Calculated properties

PBEsol run on tetragonal (P42/nmc) phase of Hf0.5Zr0.5O2 doped with Co on 3.12% of cation sites, with 1.56% of the O sites vacant for charge compensation, stress-free, Zr16Hf15CoO63 SQS supercell, one configuration (remark: not checked against measurements; the cell is held, and may deform if free) finished: mean optical permittivity = 5.39
PBEsol run on ZrO2, tetragonal, S.G. P42/nmc, 6.25% of cation sites occupied by Ce, stress-free, Zr30Ce2O64 SQS supercell, one configuration (remark: not checked against measurements) finished: mean optical permittivity = 5.75
LDA run on ZrO2 (polar orthorhombic, Pca2_1) co-doped with Al on 6.25% and Y on 6.25% of cation sites, with charge-compensating vacancies on 3.12% of the O sublattice, stress-free, Zr28Al2Y2O62 SQS supercell, one configuration (remark: not checked against measurements; a more distorted form of the stress-free polar phase is lower) finished: mean optical permittivity = 5.26
r2SCAN+rVV10 run on tetragonal (P42/nmc) phase of ZrO2 doped with Mn on 9.38% of cation sites, with 4.69% of the O sites vacant for charge compensation, stress-free, Zr29Mn3O61 SQS supercell, one configuration (remark: not checked against measurements; an electronic state is unsure) finished: mean optical permittivity = 5.06
PBEsol run on polar orthorhombic (Pca21) Hf0.5Zr0.5O2 with Zn on 9.38% of the cation sites and compensating vacancies on 4.69% of the O sites, stress-free, Zr15Hf14Zn3O61 SQS supercell, one configuration (remark: not checked against measurements) finished: mean optical permittivity = 5.21
LDA run on P21/c HfO2 co-doped with 6.25% Al and 3.12% Ce on the cation sublattice, charge-compensated by vacancies on 1.56% of O sites, stress-free, Hf29Al2CeO63 SQS supercell, one configuration (remark: not checked against measurements) finished: mean optical permittivity = 4.99
r2SCAN+rVV10 run on tetragonal ZrO2 in P42/nmc with Y at 6.25% and Gd at 6.25% of the cation sites and O vacancies at 3.12% of the O sites for charge neutrality, stress-free, Zr28Y2Gd2O62 SQS supercell, one configuration (remark: not checked against measurements) finished: mean optical permittivity = 4.96
LDA run on tetragonal ZrO2 in P42/nmc with Al at 6.25% and Gd at 6.25% of the cation sites and O vacancies at 3.12% of the O sites for charge neutrality, stress-free, Zr28Al2Gd2O62 SQS supercell, one configuration (remark: not checked against measurements) finished: mean optical permittivity = 5.37
LDA run on tetragonal (P42/nmc) phase of Hf0.5Zr0.5O2 doped with Bi on 12.5% of cation sites, with 3.12% of the O sites vacant for charge compensation, stress-free, Hf14Zr14Bi4O62 SQS supercell, one configuration (remark: not checked against measurements; the tetragonal cell is distorted, and is tetragonal only on average) finished: mean optical permittivity = 5.62
HSE06 run on monoclinic (P21/c) ZrO2 with La on 12.5% of the cation sites and compensating vacancies on 3.12% of the O sites, with the dopants clustered on neighbouring sites, variable-cell relaxation to zero stress, Zr28La4O62 supercell (remark: not checked against measurements; a more distorted form of the stress-free monoclinic phase is lower) finished: mean optical permittivity = 4.41
LDA run on polar orthorhombic (Pca21) ZrO2 with Ti on 3.12% of the cation sites, stress-free, one quasi-random Zr31TiO64 cell (remark: not checked against measurements) finished: mean optical permittivity = 5.57
LDA run on tetragonal (P42/nmc) ZrO2 with Ge on 12.5% of the cation sites, with the dopants filling adjacent cation planes in turn, normal to the polar phase's b axis, stress-free, Zr28Ge4O64 cell (remark: not checked against measurements) finished: mean optical permittivity = 5.46